crystal  space group  case  method  remark  surface energy per unit area [J/m²]
PdCuZnAl(110)  F-43m  film 10.6 angstroms in thickness  HSE06  doubtful: it includes the strain energy of another functional's geometry  1.31
Cd2SeTe(110)  I-42d  film 6.7 angstroms in thickness  HSE06  -  0.29